1. amorphous InGaZnO4, O atom (bonded to 1 In, 1 Ga and 1 Zn; to 1 In, 2 Ga and 1 Zn without the defect; 2.74 Å from the defect) at an O vacancy (charge +2; the missing O was bonded to 2 Ga and 1 Zn; nearest metals Zn at 1.9 Å, Ga at 2.1 Å, Ga at 2.7 Å, In at 3.6 Å and Ga at 3.8 Å): r²SCAN (remark: such values missed their lab check; a learned potential made the glass; includes a lasting rearrangement of the glass) ¹⁷O NMR quadrupolar coupling parameter C_Q -3.32 MHz, EFG tensor asymmetry 0.50
2. R3m InGaZnO₄ with 25% of the In atoms replaced by Ce (3.1×10²¹ cm⁻³), crystal with Ga and Zn in separate layers, periodic array of neutral dopants, at the undoped r2SCAN lattice, no spin-orbit coupling: HSE06 on r2SCAN geometries (remark: not checked against measurements) doped-to-undoped conduction band velocity ratio at the filling level for one electron per dopant, corrected for supercell band folding 1.02, unfolded conduction-band spectral weight at the Fermi level expected for one electron per dopant 90 %, proportion of conduction-band wavefunction weight on Ce sites at EF assuming one electron per dopant 0.9 %, fraction of the conduction band on the replaced host atom prior to doping, at the filling level for one electron per dopant 5.7 %
3. β-Si₃N₄(0001) with 6.0 surface NH₂ and 6.0 surface NH species per square nanometre, reaction N-GaMe2* + NH3 → N-GaMe(NH2)* + CH4 (co-reactant's ligand exchange; following N-H* + GaMe3 → N-GaMe2* + CH4; the grafted Ga is bonded to one N and one NH2 of the surface), 1.50 nm² cell: ωB97M-V//r2SCAN+rVV10 with a CCSD(T) cluster correction (remark: not checked against measurements) adsorption energy before reaction (negative if bound) -0.43 eV, energy of reaction between isolated reactants and isolated products -0.58 eV, reaction energy from separated reactants to adsorbed products, before desorption -0.75 eV, desorption energy E_des (gaseous product) 0.17 eV
4. polar o-phase (Pca21) HfO₂ (001) film with 8 layers of metal ions and vacuum on both sides, polar axis c, with 2 H2O taken up on each face per 26 Å² cell, faces named by its polarization as cut: r2SCAN+rVV10 (remark: not checked against measurements; the film left that phase as it relaxed, and what it became depends on the search) (d_1,2 − d_bulk)/d_bulk for cation planes numbered from the +P face 10.0 %, (d_2,3 − d_bulk)/d_bulk for cation planes numbered from the +P face -7.8 %, (d_3,4 − d_bulk)/d_bulk for cation planes numbered from the +P face 12.0 %, (d_4,5 − d_bulk)/d_bulk for cation planes numbered from the +P face -8.7 %, (d_5,6 − d_bulk)/d_bulk for cation planes numbered from the +P face 12.0 %, (d_6,7 − d_bulk)/d_bulk for cation planes numbered from the +P face -8.0 %
5. CoSi (space group P2₁3, cubic), suspended (100)-oriented film, 1.75 nm in thickness,, 32 atomic layers, both faces Co/Si-terminated and cut 0.87 Å above the next Co/Si layer: PBEsol on rescaled r2SCAN geometries (remark: not checked against measurements) energy ΔE above the bulk crystalline phase (T = 0 K) 0.172 eV per atom, energy relative to bulk, normalised to the nominal surface area (T = 0 K) 2.30 J m⁻²
6. hexagonal La₂O₃, Zn substituting for La (Zn_La), net spin 1 μB at charge -2 and 0 μB at charge -3: HISS (remark: one charge is never the lowest (negative U); such values missed their lab check) vertical optical transition energy for electron ionization at q = -3 2.62 eV
7. (0001)-oriented 4H-SiC whose topmost Si atoms each carry one OH, etch step (*C)3Si(OH) + HBr(g) → (*C)2SiBr(OH) + *CH (HBr breaking the Si-C back bond), 0.98 nm² cell: rev-vdW-DF2//r2SCAN+rVV10 (remark: not checked against measurements; on the hexagonally stacked one of this polytype's two terraces) reactant adsorption energy (negative if bound) -0.28 eV, energy change on forming the product from the separated reactants 3.02 eV
8. ZrO₂ (space group P4₂/nmc, tetragonal), Pt substituting for Zr (Pt_Zr): HSE shortest Pt–O bond length, q = -4 1.96 angstrom, off-center distance of the Pt dopant, charge state -4 1.25 angstrom
9. the gas-phase oxygen transfer Ir(acac) + N2O → IrO(acac) + N2, acac: acetylacetonate: transition-state theory with Eckart tunneling on ωB97M-V//ωB97X-D3(BJ) (remark: this method missed its lab check on rates; in ωB97M-V at 300 °C it's limited by collisions, so only an upper bound; needs a change of spin, so may be far slower; overstated, as the saddle lies below the reactants; strong spin-orbit coupling is left out) high-pressure-limit log₁₀(reaction efficiency per collision) on the singlet PES at 100 °C 0.0, high-pressure-limit log₁₀(reaction efficiency per collision) on the singlet PES at 200 °C 0.0, high-pressure-limit log₁₀(reaction efficiency per collision) on the singlet PES at 300 °C -0.1, high-pressure-limit log₁₀(reaction efficiency per collision) on the singlet PES at 400 °C -0.3
10. fourth transition state in the aqueous cleavage of the Si-N bond of SiF3-NH2 (a cluster model of silicon nitride) by HF, 3 further explicit waters, etchant at 1 mol/L, associative path; at this point: Si-N breaks and 3 H transfers: B3LYP-D4/C-PCM silicon–nitrogen separation along the bond to the leaving group 2.785 angstrom, imaginary frequency magnitude 179 1/cm
11. α-cristobalite SiO2(101) with 4.9 single silanols per nm², etch step (*O)3Hf(OH) + HCl(g) → (*O)3HfCl + H2O(g) (HCl replacing OH; Hf in place of the reacting Si atom), 1.63 nm² cell: r2SCAN+rVV10 final-state length of the newly formed Hf–Cl bond 2.35 angstrom
12. monoclinic (P21/c) HfO2 with Bi on 12.5% of the cation sites and compensating vacancies on 3.12% of the O sites, stress-free, one quasi-random Hf28Bi4O62 cell: HSE (remark: not checked against measurements) computed band gap Eg (counting any defect levels) 3.74 eV
13. HCHO adsorbed on a bare TiSi₂ (C54) (001) slab, coverage 0.64 per nm², intact: rev-vdW-DF2 (remark: not checked against measurements; the thin slab distorts; the surface is metastable, as it has a lower form) adsorption energy (negative if bound) -2.36 eV
14. dissociative electron ionisation of an isolated Mo(CO)₂(N₂) molecule into Mo(CO)₂⁺, neutral N₂ and 2 outgoing electrons: PBE0-D3(BJ)//ωB97X-D3(BJ) (remark: not checked against measurements) Eth (thermochemical, 0 K) 8.46 eV
15. lone Mo ad-atom on Al(110): GGA-PBEsol (remark: the same calculation in r2SCAN+rVV10 missed its lab check on metal adatoms; the adatom is metastable, as it's lower once it enters or rearranges the surface) adatom adsorption energy E_ads (gas-phase atom as zero, negative if bound) -5.509 eV
16. thermal atomic layer deposition of IrSi from sequential Ir(CH₂CHCH₂)₃ and SiH₃Cl pulses on the silicon-terminated IrSi(011) surface (lattice parameters b < a < c), doses: 10 Pa for 2 s then 100 Pa for 10 s, with 5 s purges: a mean-field microkinetic model on optB88-vdW//rev-vdW-DF2 (worse than guessing on published processes) (remark: this model missed its lab check; growth from the precursor alone may be false; the model has no sink for the precursor's carbon, so any that stays limits growth; some by-products' volatility is assumed; no growth of IrSi, with solid SiC favoured; that may be false, as this functional puts deposition too far uphill) net growth per cycle (GPC) of Ir at 100 °C 0.00 atoms/nm², net growth per cycle (GPC) of Si at 100 °C 0.00 atoms/nm²
17. the aqueous cleavage of the Si-H bond of Si(GeH3)F2-H (a cluster model of SiGe) by water, 3 further explicit waters, in pure water, associative path: B3LYP-D4/C-PCM (remark: this method missed its lab check) Gibbs free energy at 25 °C of the upper point relative to the lower point (points taken from the ωB97M-V barrier) 70.8 kJ/mol
18. clean (100) surface of TiN, hexamethyldisilazane adsorbed, 1.16 nm² cell, gas at 10 Pa: transition-state theory on optB88-vdW//r2SCAN+rVV10 (remark: not checked against measurements) log10(equilibrium coverage) of the molecularly adsorbed species at 250 °C, as a fraction of sites and with reactions neglected -5.7
19. amorphous In-Zn mixed oxide with a molar In-to-Zn ratio of 1:1, Zn atom (bonded to 4 O at 1.91 to 2.07 Å) (the higher in coupling of 2 such), defect-free, quenched sample 4: r2SCAN with semicore states (remark: such values missed their lab check; a learned potential made the glass) ⁶⁷Zn quadrupolar coupling constant C_Q 21.3 MHz
20. surface-fluorinated β-Ga₂O₃(010), 11.6 F nm⁻², reaction Ga(hfac)2* + F* + Hhfac(g) → Ga(hfac)3* + HF(g) at a top Ga atom (originally bonded to 3 F and 2 O), 1.37 nm² cell: ωB97M-V//r2SCAN+rVV10 (remark: not checked against measurements; a state may be metastable; crowded by its periodic images; the surface is metastable, as it has a lower form) reaction energy of ligand uptake 0.57 eV
21. a random zinc-blende Cd0.5Hg0.5Te alloy: r²SCAN lattice constant a 6.565 angstrom, average Cd-Te bond length, d_avg 2.839 angstrom, average Hg-Te bond length, d_avg 2.846 angstrom
22. (Sc, Nb) co-doped monoclinic ZrO₂ (P21/c) with 6.25% Sc and 6.25% Nb on the cation sites, stress-free, one quasi-random Zr28Sc2Nb2O64 cell: GGA-PBEsol (remark: not checked against measurements) energy relative to the polar orthorhombic Pca2_1 phase -52.9 meV per formula unit
23. gaseous CrBr4, name: chromium tetrabromide: ωB97M-V//ωB97X-D3(BJ) (remark: spin-contaminated) Br 4p character of the vertically ionized orbital 51 %, Cr 3d character of the vertically ionized orbital 46 %, √⟨r²⟩ of the orbital emptied upon vertical ionization 1.8 angstrom
24. clean Si0.25Ge0.75(001)-2×1, band of the Si-Si stretch of SiH3 bonded to Si (mixed with the motion of the slab's own bonds; one mode per cell) at the reacting site after the step SiH4(g) → SiH3* + H* (at the two atoms of one dimer (bare Si and bare Si)), 2.5 nm² cell: GGA-PBEsol (remark: the product may have lower forms) mean length of the bonds involved in the stretch 2.337 angstrom